Simulation summary

DFT-r2SCAN predicts that TaNb2Sb3 [I4_1md, no. 109] has a cell volume per atom of 21 Å3/atom.